Calculated properties

When magnesium diffusing interstitially in NbC [Fm-3m] is calculated with r2SCAN meta-GGA, the Bader charge of Mg (at the transition state) is 1.56 e, the magnetic moment of Mg (at the transition state) is 0 μB, the relaxation volume (at the transition state) is 20.1 Å³, the shortest Mg-C distance (at the transition state) is 1.90 Å and the shortest Mg-Nb distance (at the transition state) is 2.21 Å.

When the B_Mg-V_O complex in MgO [Fm-3m] (charge +3, atom: Mg with 5 O at 1.96 to 2.18 Å, 2.3 Å from the defect) is calculated with r2SCAN meta-GGA, the Bader charge of Mg (ground state) is 1.65 e and the change in the Bader charge of Mg (from the perfect crystal) is -0.02 e.